Within r²SCAN, Rb2Hg4ScAlTe8 in P222 is found to have an electron band mass of 0.34 m_e.